| Compound | System | Method | Remark | Result |
|---|---|---|---|---|
| amorphous solid Ni₆₀Al₁₅O₂₅ | melt-quenched, collinear ferromagnetic initialisation | GGA-PBEsol | its elements have begun to separate, so it may depend on the cell's size; a learned potential made the glass | d_min(Al–Al) 2.64 angstrom; shortest Al–O distance 1.71 angstrom; shortest Al–Ni distance 2.30 angstrom; d_min(O–O) 2.30 angstrom; shortest O–Ni distance 1.82 angstrom; d_min(Ni–Ni) 2.24 angstrom |
| clean Co(0001) | S atom (bonded to H and C, and to 2 Co of the surface) of intact adsorbed BuSH, coverage = 1.19/nm2 | r2SCAN ΔSCF on r2SCAN+rVV10 geometries | its lab check passed, but had no case like this; at best metastable, as a reacted form is lower | S 2p3/2 core-level binding energy relative to EF (calibrated against one experimental peak) 163.83 eV |
| heterostructure of SiO₂ on 4H-SiC with (11̄00) substrate orientation | O atom (bonded to 2 Si at 1.63 to 1.65 Å with an angle of 123°; 3.4 Å from the defect's centre; 0.3 Å into the amorphous SiO2 from the interface) at interstitial H (charge 0; spin moment 1 μB; 0.1 Å into the 4H-SiC from the interface) in a stack | PBEsol ΔSCF on HSE06 geometries | atoms' shifts narrowly missed their lab check; one small model of the interface | ΔEB^initial(O 1s) vs. the same atom without the defect -0.02 eV; ΔEB^final(O 1s), screening term only, vs. the same atom without the defect 0.01 eV |
| the reaction Mo(N(CH3)2)4* + H* → Mo(N(CH3)2)3* + HN(CH3)2* on Si-terminated tetragonal MoSi2(112) | - | harmonic transition-state theory on r2SCAN+rVV10//rev-vdW-DF2 | the same calculation in rev-vdW-DF2 missed its lab check on barriers; the surface itself rearranges; the barrier may be far too high, as the path may not begin at the reactant's lowest pose; only an estimate, as no saddle converged; further bonds break past the saddle | log10 of the forward rate coefficient in s⁻¹ per surface site at 200 °C, for unit coverages of the reactants -4.1; log10 of the forward rate coefficient in s⁻¹ per surface site at 300 °C, for unit coverages of the reactants -0.9; log10 of the forward rate coefficient in s⁻¹ per surface site at 400 °C, for unit coverages of the reactants 1.4; log10 of the site-normalized backward rate constant in s⁻¹ at unit coverages, 300 °C -20.3 |
| aqueous cleavage of the Si-N bond of Si(OSiH3)2(NH2)-NHSiH3 (a cluster model of silicon oxynitride) by HO2⁻ (keeping its O-O bond) | 3 additional explicit water molecules, 1 M etchant, associative mechanism | ωB97M-V/SMD//B3LYP-D4 | this method missed its lab check | electronic energy change on forming the reactant complex from the isolated reactants -39.1 kJ/mol; Eel(INT1, adduct) − Eel(separated reactants) -74.0 kJ/mol; TS2 electronic energy (H transfer, vs. free reactants) -38.3 kJ/mol; electronic energy change on forming the second intermediate (an adduct) from the isolated reactants -46.3 kJ/mol; electronic energy of TS3 (Si-N bond cleavage) relative to the separated reactants -33.2 kJ/mol; product complex (PC) electronic energy relative to infinitely separated reactants -86.5 kJ/mol |
| amorphous ternary oxide containing indium and zinc in a mole ratio of 1 to 5 | Zn atom (bonded to 4 O; 3.90 Å from the defect) at an O vacancy holding one H (charge +1; as H on metal; the missing O was bonded to 2 In and 1 Zn; nearest metals Zn at 2.0 Å, In at 2.1 Å, In at 2.5 Å, Zn at 2.8 Å and Zn at 3.2 Å) | r²SCAN | such values missed their lab check; a learned potential made the glass | ⁶⁷Zn NQCC (C_Q) -12.0 MHz; EFG tensor asymmetry 0.63 |
| clean α-Al₂O₃(11̄02) surface | ordered monolayer of the phosphonic acid C6H7O3P (R-PO(OH)2 → RPO3H* + H*, R = phenyl, H* on a surface anion), grafting density 2.74 molecules/nm², 2 per simulation cell | rev-vdW-DF2 | this kind of calculation missed its lab check; such changes were mostly too negative; protons moved, so the layer isn't quite the equation's product | change in work function after coating, taken as the vacuum-level step with band bending neglected -0.17 eV |
| (101) surface of α-cristobalite SiO₂ with a single-silanol density of 4.9 nm⁻² | Si atom (in C8H24GeO2SbSi2; bonded to 3 C and Sb; one of 2 alike) of the adsorbed product of the step O-Ge(OMe)3* + Sb(SiMe3)3 → O-Ge(OMe)2(Sb(SiMe3)2)* + SiMe3(OMe) (earlier: Ge(OMe)4 binds at O-H and loses OMe as MeOH), coverage = 0.61/nm2 | r2SCAN on r2SCAN+rVV10 geometries | the product may have lower forms | Bader atomic charge q(Si) in the electronic ground state 2.29 e; initial-state ΔBE(Si 2p3/2) range across like atoms (max − min) 0.08 eV |
| InGaZnO₄ (space group R3m) doped with 1.4×10²¹ cm⁻³ Sb on 11.1% of the Zn sites | crystalline, Ga and Zn in distinct layers, ordered neutral dopants, lattice constants fixed at pristine r2SCAN values, dopant site symmetry m, SOC neglected | TASK on r2SCAN geometries | not checked against measurements; another form is close in energy, and other methods may prefer it | doping-induced shift of the lowest level of the split conduction band edge -1.647 eV; unfolding weight of the lowest-energy CBM sublevel 28 %; shift with doping of the next-to-lowest level of the split conduction band minimum (CBM) 0.349 eV; spectral weight of the second-lowest level of the split conduction band edge 70 % |
| HCOOH adsorbed on Mo(110) with a precoverage of 7.1 CO nm⁻² | cell cross-section 1.12 nm^2 | optB88-vdW//rev-vdW-DF2 | the same calculation in rev-vdW-DF2 missed its lab check on clean surfaces | ΔE_ads (negative for stable adsorption) -1.56 eV; E_ads − E_ads(clean surface), positive if weaker 0.16 eV |
| clean AlN(101̄0) surface | surface N atom (bonded to 3 Al, and to Al of the adsorbate; level with the adsorbate-free surface's top heavy atom; one of 2 alike) beside reacted AlEt3 (split into C4H10Al (on Al and N) and C2H5 (on Al)), coverage = 1.08/nm2 | r2SCAN+rVV10 | other products may be lower | d_min(N–Al) 1.86 angstrom; largest bond length d(N–Al) 1.88 angstrom; surface–adsorbate N–Al bond length 1.92 angstrom |
| amorphous Ga-Zn oxide (Ga:Zn = 1:2) | O atom (neighbours Zn at 1.84 Å (which has 3 O), Zn at 1.98 Å (4 O), Zn at 2.00 Å (4 O), Zn at 2.02 Å (4 O); 3.3 Å from the defect) at an O vacancy (charge +2; the missing O was bonded to 4 Zn; nearest metals Zn at 2.4 Å, Zn at 2.5 Å, Zn at 2.7 Å, Zn at 2.8 Å and Zn at 3.2 Å), 1 eV broadening, energy scale calibrated to ZnO's measured peak | LAK with a full core hole on r2SCAN geometries | not checked against measurements; a learned potential made the glass | X-ray absorption cross-section σ at O K-edge peak 1 of 2 1.07 Mb; O K-edge XANES peak height (absolute cross section, 2nd of 2 peaks) 0.50 Mb |